Simulation summary

Q: What does TASK give for N_O near the a-Al2O3/a-InGa3Zn2O8 interface (at a depth of 0.2 Å in amorphous InGa3Zn2O8 from interface 1) (remark: one site in one model; the glass itself may hold the carrier; a nearby site is lower; a lower state of another sort isn't counted; includes a wider rearrangement of the stack; an unsure charge correction; the same calculation in HSE06 missed its lab check)?
A: The transition level above valence band of amorphous InGa3Zn2O8 (+4/+3) is 0.43 eV.